Calculated properties

crystal & symmetry & method & work function Φ [eV] \\
\hline
ZrMoN$_2$(103) & Pnma & r²SCAN & 3.8 \\